orthorhombic B<sub>3</sub>Mo<sub>2</sub>W<sub>2</sub> [Imm2] / r²SCAN / density 12.27 g/cm³ / energy above competing phases 96 meV/atom / cohesive energy 6.86 eV/atom / states at Fermi level 0.33 per eV per atom
trigonal FeO<sub>4</sub>Os [P312] / r2SCAN+U / density 8.34 g/cm³ / states at Fermi level 0.10 per eV per atom
orthorhombic AgCaSb [Pnma] / GGA-PBE / density 5.89 g/cm³ / energy above competing phases 8 meV/atom / cohesive energy 3.08 eV/atom / states at Fermi level 0.02 per eV per atom
tetragonal CuLaMnSi<sub>2</sub> [I-4m2] / r²SCAN / density 5.83 g/cm³ / energy above competing phases 22 meV/atom / cohesive energy 4.68 eV/atom / states at Fermi level 0.42 per eV per atom
SrRu2Si2 [I4/mmm] / r²SCAN / density 6.26 g/cm³ / energy above competing phases 23 meV/atom / cohesive energy 5.48 eV/atom / states at Fermi level 0.36 per eV per atom
o-B<sub>6</sub>S / r²SCAN / density 2.55 g/cm³ / energy above competing phases -113 meV/atom / cohesive energy 6.01 eV/atom
orthorhombic CoO<sub>2</sub> [Cmcm] / r2SCAN+U / density 4.80 g/cm³ / energy above competing phases 351 meV/atom
cubic NbNi<sub>2</sub> [Fd-3m] / r²SCAN / density 9.10 g/cm³ / energy above competing phases 62 meV/atom / cohesive energy 5.44 eV/atom / states at Fermi level 0.63 per eV per atom
rhombohedral Ag<sub>2</sub>Mn<sub>3</sub>O<sub>8</sub> [R-3m] / r2SCAN+U / density 5.69 g/cm³ / energy above competing phases 42 meV/atom / states at Fermi level 0.20 per eV per atom
triclinic Li<sub>2</sub>O<sub>5</sub>SiZr [P-1] / r²SCAN / density 3.43 g/cm³ / energy above competing phases 53 meV/atom / cohesive energy 6.10 eV/atom
Rh₂EuP₂ [No. 139] / r²SCAN / density 8.73 g/cm³ / energy above competing phases 70 meV/atom / cohesive energy 5.06 eV/atom / states at Fermi level 0.77 per eV per atom
tetragonal AsFe<sub>2</sub> [P4/nmm] / r²SCAN / density 7.93 g/cm³ / cohesive energy 3.99 eV/atom
orthorhombic CsCuH<sub>3</sub>O<sub>3</sub> [Cmcm] / r²SCAN / density 3.81 g/cm³ / energy above competing phases 61 meV/atom / cohesive energy 3.61 eV/atom
monoclinic B<sub>2</sub>ClH<sub>5</sub> [P2<sub>1</sub>] / r2SCAN+D4 / density 1.01 g/cm³ / energy above competing phases 4 meV/atom
cubic Br<sub>4</sub>Se [I-43m] / r2SCAN+rVV10 / density 4.28 g/cm³ / energy above competing phases -90 meV/atom / cohesive energy 1.88 eV/atom; vs expt.: Br4Se (phase not stated): density 4.029 g/cm³
orthorhombic La<sub>2</sub>Mn<sub>3</sub>O<sub>9</sub>Y [Pnma] / r2SCAN+U / density 6.21 g/cm³ / energy above competing phases 13 meV/atom
Cr2Th3P2O4 [I4/mmm] / r²SCAN / density 8.72 g/cm³ / energy above competing phases -25 meV/atom / cohesive energy 6.64 eV/atom / states at Fermi level 0.09 per eV per atom
spinel Co<sub>2</sub>O<sub>4</sub>Si / r2SCAN+U / density 5.15 g/cm³ / energy above competing phases 25 meV/atom; vs expt.: density 5.17 g/cm³ (spinel)
monoclinic HfO<sub>6</sub>Sr<sub>2</sub>Th [P2<sub>1</sub>/c] / r²SCAN / density 7.41 g/cm³ / energy above competing phases 64 meV/atom / cohesive energy 6.91 eV/atom
RaMgAcTaO6 [R-3m] / r²SCAN / density 9.19 g/cm³ / energy above competing phases 20 meV/atom / cohesive energy 6.51 eV/atom
trigonal F<sub>7</sub>Lu<sub>2</sub>Rb [P-31c] / r²SCAN / density 5.73 g/cm³ / energy above competing phases 53 meV/atom / cohesive energy 5.65 eV/atom
imiterite Ag<sub>2</sub>HgS<sub>2</sub> / r²SCAN / density 7.69 g/cm³ / energy above competing phases 7 meV/atom / cohesive energy 2.59 eV/atom; vs expt.: density 7.85 g/cm³ (imiterite)
hexagonal F<sub>2</sub>Hg [P6<sub>3</sub>/mmc] / r²SCAN / density 10.40 g/cm³ / energy above competing phases 121 meV/atom / cohesive energy 2.23 eV/atom; vs expt.: F2Hg (Fm-3m): cohesive energy 2.25 eV per atom (heats of formation)
orthorhombic Co<sub>2</sub>NaO<sub>6</sub>Sb [Fdd2], ISPIN = 1 / r2SCAN+U / density 5.58 g/cm³
monoclinic AlN<sub>6</sub>W<sub>3</sub> [C2/m] / r²SCAN / density 11.44 g/cm³ / cohesive energy 6.32 eV/atom
monoclinic AgAuLu<sub>2</sub>O<sub>4</sub> [P2/m], ISPIN = 1 / r2SCAN+rVV10 / density 9.68 g/cm³ / cohesive energy 5.92 eV/atom
Y3Al3Si2B [P-62m] / r²SCAN / density 4.16 g/cm³ / cohesive energy 4.80 eV/atom / states at Fermi level 0.398 per eV per atom
rhombohedral BiLiSe<sub>2</sub> [R-3m] / r2SCAN+D4 / density 6.49 g/cm³ / energy above competing phases -17 meV/atom
hexagonal NaSe [P-62m] / r²SCAN / density 3.27 g/cm³ / energy above competing phases 17 meV/atom / cohesive energy 2.78 eV/atom; vs expt.: NaSe (Li2O2 type, P63/mmc): density 3.35 g/cm³
hexagonal Be<sub>3</sub>CuFe<sub>2</sub> [P6<sub>3</sub>/mmc] / r²SCAN / density 5.91 g/cm³ / energy above competing phases 66 meV/atom / cohesive energy 4.21 eV/atom / states at Fermi level 0.33 per eV per atom
orthorhombic I [Immm] / r2SCAN+D3 / density 5.10 g/cm³ / energy above competing phases 89 meV/atom / states at Fermi level 0.48 per eV per atom; vs expt.: I2 (rhombic, Cmce): density 4.93 g/cm³
tetragonal CsLiSe<sub>2</sub>Zn [I-4m2] / r²SCAN / density 4.64 g/cm³ / energy above competing phases -40 meV/atom / cohesive energy 3.04 eV/atom